Computed values

According to PBEsol on HSE06 geometries, the point defect Co$_\text{Ga}$ in InGaZnO$_{4}$ (P2/m) (Ga and Zn ordered in rows, charge +1, spin 3/2, about Cs symmetry) (remark: the ground state is unsure) has an integrated spin density summed over all Co sites of 2.04 electrons, an integrated spin density summed over all Ga sites of 0.01 electrons, an integrated spin density summed over all In sites of 0.00 electrons, an integrated spin density summed over all O sites of 0.86 electrons and an integrated spin density summed over all Zn sites of 0.08 electrons.